Calculated properties

Calculations on the reaction LaCl3* + PMe3(g) → LaCl3(PMe3)* at a top La atom (originally bonded to 6 O) on clean (0001) face of hexagonal-phase La2O3 (1.20 nm² cell) with RPBE//r2SCAN+rVV10 (remark: not checked against measurements; a state may be metastable) yield a ligand-uptake reaction energy of 0.16 eV.
With r2SCAN+rVV10, we obtain for the etch step *Al + *OH + HCl(g) + H2O(g) → *Al-Cl + H2O(g) + H2O(g) (HCl turning OH into H2O, with H2O as the proton's relay) on hydroxylated α-Al2O3(0001) with 5.1 μ1-OH and 5.1 μ-OH per nm² (1.37 nm² cell) (remark: not checked against measurements; a higher saddle may lie on the way; the saddle covers only a later part of the step) an E_a from the start of the path of 0.29 eV, a TS energy relative to isolated reactants of -1.82 eV and a ΔE_overall (maximum of later-state minus earlier-state energy, incl. desorption) of 1.87 eV.
With HSE06 on r2SCAN+rVV10 geometries, we obtain for the P21/c monoclinic phase of Hf0.5Zr0.5O2 with Mg dopants at 6.25% of cation sites and charge-neutralizing O vacancies at 3.12% of sites (clamped to the polar phase's (111) plane at 0% biaxial strain, in its own lowest orientation, one quasi-random Hf15Zr15Mg2O62 cell) (remark: not checked against measurements; the monoclinic phase is strongly distorted) a HOMO offset relative to the polar Pca2_1 film, with levels aligned at the anions of -0.13 eV and a conduction-band-minimum shift from the polar Pca21 film's value, anion-aligned of 0.01 eV.
With r2SCAN on HSE06 geometries, we obtain for antisite Si on the Hf sublattice neighboring a La atom occupying a Hf lattice site (Si(Hf)–La(Hf)) in hafnon (HfSiO4) (charge -2, spin 1/2, about C1 symmetry, nucleus: O with 1 Si at 1.60 Å and 1 Hf at 2.10 Å, 2.6 Å from the atom with the most spin) (remark: in a test radical the isotropic part was over 25% off the all-electron value) an isotropic part of the ¹⁷O hyperfine tensor of -62.1 MHz and an electron–nuclear dipolar coupling constant T for ¹⁷O (A∥ = A_iso + 2T) of -4.68 MHz.
With r2SCAN-D4//ωB97X-D3(BJ), we obtain for gaseous Nb(SH)3 (name: tris(sulfanyl)niobium) (remark: not checked against measurements; the neutral has a lower form; this method's vertical and adiabatic electronic energies are in an impossible order, so at least one is poor) an adiabatic electron affinity (anion optimises to a rearranged structure) of 3.10 eV.
With r2SCAN+rVV10//rev-vdW-DF2, we obtain for the reaction Al(CH3)2Cl* → Al(CH3)Cl* + CH3* on Al/Co-terminated CoAl(110) precovered with 6.6 Cl per nm² (0.91 nm² cell) (remark: the same calculation in rev-vdW-DF2 missed its lab check on clean surfaces' barriers; the energy of spin polarization is rev-vdW-DF2's; an adsorbed state may be short-lived; the program warned about an electronic state; the layer rearranges into a higher form than its reference, and a lower one may exist; the slab's lower magnetic state isn't used) an intrinsic activation energy of the surface step, from the adsorbed reactant of 0.37 eV.
With PBEsol on HSE06 geometries, we obtain for a Cl atom occupying an O lattice site neighboring a C atom occupying an O lattice site (Cl(O)–C(O)) in baddeleyite (ZrO2) (charge 0, spin 1/2, on the O site with 4 Zr at a mean 2.21 Å and the O site with 3 Zr at a mean 2.09 Å, about C1 symmetry, nucleus: C with 4 Zr at 2.20 to 2.31 Å and 1 Cl at 2.49 Å, part of the defect and with the most spin) (remark: this charge is never the stable one) an isotropic ¹³C hyperfine coupling constant of 34.5 MHz, a dipolar part of the ¹³C hyperfine interaction, (A∥ − A_iso)/2 of 51.1 MHz and an integrated spin magnetization in the atom's Voronoi volume of 0.602 electrons.
With r2SCAN ΔSCF on r2SCAN+rVV10 geometries, we obtain for a C atom (bonded to 3 H and C; one of 2 alike) of intact adsorbed iPrOH on (001)-oriented monoclinic HfO2 after surface hydroxylation (7.6 × 10¹⁴ OH/cm² in bridging sites) (coverage 0.95 per nm²) (remark: not checked against measurements) a C 1s BE shift relative to C bonded to 3 H and C in isolated gas-phase IPA, 2-atom average of -0.15 eV, an initial-state part of the C 1s shift (relative to C bonded to 3 H and C in gaseous iPrOH, a mean over 2 such atoms) of 0.86 eV and a final-state (screening) part of the C 1s shift (relative to C bonded to 3 H and C in gaseous iPrOH, a mean over 2 such atoms) of -1.01 eV.
With HSE06 on r2SCAN geometries, we obtain for an In atom (with a share of the trapped electrons; neighbours O at 2.19, 2.19, 2.32 and 2.42 Å; nearest metal Ga at 2.59 Å; 1.88 Å from the defect) at an O vacancy (charge 0; the missing O was bonded to 2 In, 1 Ga and 1 Zn; nearest metals In at 1.9 Å, Ga at 2.2 Å, Zn at 2.4 Å, In at 2.8 Å and Ga at 3.5 Å) in amorphous In-Ga-Zn oxide (In:Ga:Zn = 2:3:1) (remark: such values missed their lab check, which had only other elements; a learned potential made the glass; the sign means little, as η is near 1) a C_Q (e²qQ/h) of ¹¹⁵In of -249 MHz and an EFG tensor asymmetry of 0.92.
With HSE06, we obtain for the N self-interstitial neighboring a Fe atom occupying a Ga lattice site (N(i)–Fe(Ga)) in wurtzite GaN (charge +1, spin 5/2, about C1 symmetry, nucleus: N with 1 N at 1.25 Å, 2 Ga at 2.01 to 2.09 Å and 1 Fe at 2.03 Å, part of the defect, 2.03 Å from the atom with the most spin) (remark: a state with opposed spins is lower; not HSE06's ground state) a ¹⁴N principal hyperfine coupling constant (smallest in magnitude) of 0.94 MHz, a ¹⁴N HFC principal value A_ii (second largest in magnitude) of -3.96 MHz, a largest-magnitude principal value of the ¹⁴N hyperfine tensor of 10.0 MHz and a core spin-polarisation contribution to the ¹⁴N Fermi contact term of -1.07 MHz.
Calculations on Bi on Ge's site next to C on Ge's site in diamond-cubic Ge in Fd-3m (at the measured lattice, charge 0, spin 1/2, about C3v symmetry, nucleus: Ge with 4 Ge at 2.44 to 2.46 Å, 3.65 Å from the atom with the most spin, mean of 3 alike) with HSE06 yield an integrated spin magnetization in the atom's Voronoi volume of 0.013 electrons, a local s-channel spin population (PAW-sphere projection) of 0.002 electrons, a PAW-sphere p spin population of the atom of 0.004 electrons and an atomic d spin population ρ_d (PAW sphere) of 0.001 electrons.
With PBE0-D3(BJ)//ωB97X-D3(BJ), we obtain for gaseous Hf(NMe2)3(NSi2H6) (name: tris(dimethylamido)(disilylamido)hafnium) (remark: not checked against measurements) an ionization energy without geometry relaxation of 7.52 eV and an IE_ad (rearranged cation structure) of 6.96 eV.